DFT results

Within transition-state theory on HSE06-D3(BJ)//r²SCAN+rVV10 with a ωB97M-V cluster correction, the reaction I* + H* → HI(g) (recombinative desorption) at the two atoms of one dimer (Ge-I and Sn-H) on otherwise H-saturated Ge(001)(2×1) (2.56 nm² supercell) (remark: r2SCAN+rVV10 missed its lab check on barriers; the products lie above the transition state) is found to have a log10 of the rate constant of crossing the barrier in s⁻¹ (300 °C) of -1.4, a log10 of the rate constant of crossing the barrier in s⁻¹ (400 °C) of 0.8 and a log10 of the rate constant of crossing the barrier in s⁻¹ (500 °C) of 2.5. A Si atom (bonded to 4 C at 1.86 to 1.89 Å; 2.5 Å from the defect's centre; 1.4 Å into the 4H-SiC from the interface at the C face (000-1) of 4H-SiC) at a C dangling bond (backed by three Si) with added NH2 (charge 0; 0.6 Å into the amorphous SiO2 from the interface at the C face (000-1) of 4H-SiC) in a stack of SiO2 on 4H-SiC(0001) and (000-1) was studied in r²SCAN ΔSCF on HSE06 geometries (remark: atoms' shifts narrowly missed their lab check; one small model of the interface; the frozen core made Si's shifts 12% too large in test molecules), where its core-level Si 2p binding-energy shift (relative to the same atom without the defect) equals -0.09 eV. cyclo-[C(CHCH2)CHCHCHCH] on Al-terminated Ni2Al3(10-11) was studied in rev-vdW-DF2, where its shortest bond from adsorbate C to surface Al equals 2.08 Å and its longest C-C bond length within the adsorbate equals 1.51 Å. Within HSE06 hybrid DFT, Zn_Hf near the a-HfO2/a-InGa3Zn2O8 interface (1.0 Å deep in the a-HfO2 layer measured from interface 1, bonded to 5 O) (remark: one site in one model; this method missed its lab check) is found to have an isotropic O-17 hyperfine coupling of the atom with the most spin (charge state -1) of -39.0 MHz. Within r2SCAN meta-GGA, B on Al's site next to Ca on Al's site in wurtzite AlN [P63mc] (charge -1, Cs symmetry, atom: the defect's B, with 3 N as neighbours) is found to have a single-atom (Einstein) wavenumber (stiffest axis, with all other atoms held) of 928 cm-1, a single-atom (Einstein) wavenumber (middle axis, with all other atoms held) of 751 cm-1 and a single-atom (Einstein) wavenumber (softest axis, with all other atoms held) of 558 cm-1. Within DFT (PBEsol), In on Si's site near Si on Co's site in CoSi2 [#225] (remark: not checked against measurements) is found to have a formation energy relative to that of In on Co's site of -0.32 eV. N on O's site next to Si on Y's site in cubic Y2O3 [Ia-3] (charge -2, on the Y site with 6 O at 2.25 to 2.33 Å, atom: N with 1 Si at 1.72 Å and 3 Y at 2.33 to 2.40 Å, part of the defect) was studied in r2SCAN meta-GGA, where its Bader charge of N (ground state) equals -2.07 e. The reaction O-H* + P(NMe2)3 → O-P(NMe2)2* + HNMe2 (first ligand exchange) on α-Al2O3(0001) hydroxylated to 15.3 bridging OH/nm² (cell area 1.37 nm²) was studied in r²SCAN+rVV10 (remark: not checked against measurements), where its adsorption energy before reaction (negative if bound) equals -0.84 eV, its reaction energy (from the separated reactants to the separated products) equals -0.48 eV, its reaction energy (from the separated reactants to the adsorbed products, before desorption) equals -1.01 eV and its desorption energy of the gaseous product equals 0.52 eV. Within transition-state theory on RPBE with r²SCAN+rVV10's prefactor, a single Zr adatom at a close-packed step of Ag(100) (remark: the same calculation in r2SCAN+rVV10 missed its lab check on barriers; the adatom is metastable, as it's lower once it enters or rearranges the surface; functionals disagree on its spin) is found to have a rate per path of descending the step by a hop (25 °C) of 2.1e-05 s⁻¹, a rate per path of descending the step by a hop (100 °C) of 0.063 s⁻¹, a rate per path of descending the step by a hop (250 °C) of 570 s⁻¹ and a rate per path of descending the step by a hop (400 °C) of 90000 s⁻¹. Within r²SCAN+rVV10, the reaction Si-H* + AlEt3 → Si-Et* + AlHEt2 (ligand's swap with surface hydrogen) on H/Si(100)-(2×1) with one H at each end of every dimer (cell area 1.18 nm²) is found to have a Si-C distance at the transition state (a bond that the reaction forms) of 2.52 Å, a Al-H distance at the transition state (a bond that the reaction forms) of 1.70 Å, a Si-H distance at the transition state (a bond that the reaction breaks) of 1.66 Å and a Al-C distance at the transition state (a bond that the reaction breaks) of 2.08 Å. the reaction SiH2Cl2* → SiHCl2* + H* on Si-terminated Mo3Si(110) precovered with 14.8 F per nm² (1.35 nm² cell) was studied in harmonic transition-state theory on rev-vdW-DF2 (remark: this method missed its lab check on clean surfaces' barriers; the layer has a lower arrangement that the search missed; the surface itself rearranges; counts from the reactant's rearranged layer; may include a further rebuilding of the surface), where its log10 of the reaction probability per collision from the gas (300 °C, if the layer doesn't block it) equals -14.3. A free-standing 1.49 nm thick (110) film of AuAl2 [Fm-3m] (7 atomic layers, 300 K, current along [001]) was studied in r2SCAN meta-GGA (remark: not checked against measurements), where its ballistic conductance per width (Fermi level shifted by -0.2 eV) equals 13.4 G₀/nm, its ballistic conductance per width (Fermi level shifted by -0.1 eV) equals 13.0 G₀/nm, its ballistic conductance per width (Fermi level shifted by +0.1 eV) equals 11.4 G₀/nm and its ballistic conductance per width (Fermi level shifted by +0.2 eV) equals 9.81 G₀/nm. the etch reaction of SiH(OH)2-SiH3 with NH4⁺/F⁻ (silicon cluster model, Si-Si bond breaking, aqueous) (3 additional explicit water molecules, 1 M preassociated etchant, associative pathway) was studied in ωB97M-V/C-PCM//B3LYP-D4 (remark: this method missed its lab check; in ωB97M-V/SMD it lies below a neighboring minimum, so is no barrier from that side), where its Gibbs energy of the third transition state relative to the separated reactants (H transfer, 25 °C) equals 20.9 kJ/mol. A Sn-on-As substitution (Sn_As) in GaAs (total spin moment of 1 μB in the 0 charge state and 0 μB in the -1 charge state) was studied in DD-r²SCAN (remark: from an extrapolated curve; such values missed their lab check), where its relaxation energy (charge 0, from the geometry of charge -1) equals 0.09 eV and its Huang Rhys factor (charge 0, from the geometry of charge -1) equals 5.2. antipolar orthorhombic (Pbca) HfO2 with Ca on 3.12% of the cation sites, compensating vacancies on 1.56% of the O sites and uncompensated vacancies on 3.12% of the O sites (stress-free, one quasi-random Hf31CaO61 cell) was studied in r2SCAN meta-GGA (remark: not checked against measurements), where its shortest edge of the pseudocubic cell equals 5.007 Å, its middle edge of the pseudocubic cell equals 5.065 Å and its longest edge of the pseudocubic cell equals 5.229 Å. Within r2SCAN meta-GGA, Ti substituting for Sc at the coincidence interface of Al3Sc(111) with Ti-terminated TiN(111) (solute on an Sc site, 1.3 Å from the interface, 0.87 nm²/solute, 1:4 matched surface cells, rotated 0°, TiN strained by -3.4%/-3.4%) (remark: not checked against measurements; an idealized interface, with no sites tried inside the TiN) is found to have a segregation energy from a substitutional site in bulk Al3Sc (negative if bound) of -0.30 eV. Within HSE06 on r²SCAN geometries, an O atom (bonded to 3 In; to 3 In and 1 Zn without the defect; 2.40 Å from the defect) at an O vacancy (charge +2; the missing O was bonded to 4 In; nearest metals In at 2.3 Å, In at 2.4 Å, In at 2.5 Å, In at 2.8 Å and Zn at 3.4 Å) in amorphous In-Zn oxide (In:Zn = 2:1) (remark: such values missed their lab check; a learned potential made the glass) is found to have a quadrupole coupling C_Q of ¹⁷O of 5.12 MHz. the product complex of the gas-phase reaction CoCp(CO)2 + SiF(OSiH3)3 → CoF(CO)2 + Si(OSiH3)3(cyclo[CHCHCHCHCH]) (singlet; second reactant: a molecular model of a fluoride; surface modeled: silica) was studied in PW6B95-D3(BJ)//ωB97X-D3(BJ) (remark: not checked against measurements), where its enthalpy at 298 K relative to the separated reactants equals 178.2 kJ/mol. Within r2SCAN meta-GGA, an O atom (bonded to 1 Ga and 2 Zn; 3.84 Å from the defect) at an O vacancy (charge +2; the missing O was bonded to 2 Ga and 1 Zn; nearest metals Ga at 1.7 Å, Ga at 2.3 Å, Zn at 2.5 Å, Ga at 3.4 Å and Zn at 3.7 Å) in amorphous In-Ga-Zn oxide (In:Ga:Zn = 2:3:1) (remark: not checked against measurements; a learned potential made the glass; includes a lasting rearrangement of the glass; without the cell's charged background, about 0.2 eV higher per unit of positive charge; with the core hole its sign may differ) is found to have an initial-state O 1s binding-energy shift (relative to its element's mean in the defect-free film) of -0.59 eV and an initial-state O 1s binding-energy shift (relative to the same atom without the defect) of -0.11 eV. Ir(CH2CHCH2) on Si-terminated IrSi(011) (cell axes b < a < c) pre-covered with 15.3 Si/nm² (supercell area of 1.57 nm²) was studied in RPBE//rev-vdW-DF2 (remark: the same calculation in rev-vdW-DF2 missed its lab check on clean surfaces; the surface itself rearranges; an adsorbed state may be short-lived; the layer is metastable), where its formation energy (against Ir(s), CH4(g) and H2(g)) equals 1.27 eV and its change in adsorption energy from the clean surface (positive if weaker) equals -1.83 eV. The reaction N-InMe2* + N2H4 → N-InMe(NHNH2)* + CH4 (co-reactant's ligand exchange; following N-H* + InMe3 → N-InMe2* + CH4; the grafted In is bonded to one N and two NH2 of the surface) on β-Si3N4(0001) slab with 6.0 NH2 and 6.0 NH surface sites per nm² (cell area 1.50 nm²) was studied in RPBE//r²SCAN+rVV10 (remark: not checked against measurements; includes a rearrangement of the surface; other bonds change too), where its adsorption energy before reaction (negative if bound) equals -0.61 eV. Within rev-vdW-DF2 on r²SCAN+rVV10 geometries, the reaction Si-O + H2 → Si-H + H-O of one molecule with one Si-O bond in amorphous MgSiO3 network (at one 1.65 Å bond chosen for a low-energy saddle point, where the Si under attack has 4 O neighbours and the leaving O has 1 Si and 2 Mg, its other bonds lying at 93° and 113° to this one) (remark: the same calculation in r2SCAN+rVV10 missed its lab check on reaction energies; a learned potential made the glass; other bonds change too; the search is unsure in glasses with a metal) is found to have a reaction energy (from the free gas and the empty glass, negative if favourable) of 1.14 eV. An Al-on-Ti substitution next to an O-site vacancy (Al_Ti–V_O) in antiferrodistortive SrTiO3 (charge +2, spin 1/2, on the O site with 4 Sr and 2 Ti at a mean 2.49 Å, about C1 symmetry, nucleus: Sr with 11 O at 2.63 to 2.88 Å, 2.78 Å from the atom with the most spin, mean of 2 alike) was studied in HSE06 hybrid DFT (remark: some of the distortion may be the host's own; the isotropic part lacks core polarization), where its principal ⁸⁷Sr hyperfine value (smallest in size) equals 0.28 MHz, its principal ⁸⁷Sr hyperfine value (middle in size) equals 1.29 MHz and its principal ⁸⁷Sr hyperfine value (largest in size) equals 1.33 MHz. Within RPBE on r²SCAN geometries, dissolved Rh in TiC [#225] (chemical potentials bounded by the elemental phases or spontaneous vacancy formation, competing compounds not considered) (remark: the same calculation in r2SCAN missed its lab check) is found to have an equilibrium activation energy of diffusion by C vacancies, from its most stable site (Ti-rich) of 3.80 eV and an equilibrium activation energy of diffusion by C vacancies, from its most stable site (C-rich) of 5.30 eV.